compound, symmetry, case, method, result
MgHgF2, R-3m, -, DFT (PBEsol), mean atomic volume 17.6 Å³ per atom
CdBr2, R-3m, "sheet, 2 layers", r2SCAN+rVV10, hole effective mass (harmonic mean over directions) 0.915 m0